r2SCAN run on Ca₂GeB₂O₇ (P4̄2₁m, #113) finished: avg. Bader charge (Ca) = 1.63 e, avg. Bader charge (Ge) = 2.50 e, avg. Bader charge (B) = 2.42 e, avg. Bader charge (O) = -1.52 e
r²SCAN+rVV10 run on potassium sodium thorium chloride KNaThCl₆ (P3̄1c, #163) finished: volume per atom = 31.4 Å3/atom